{"formula": "rhombohedral Ga3Mo2Ni12Sr2", "sg": "R3m", "xc": "DFT-r2SCAN", "E_form [eV per atom]": -0.1}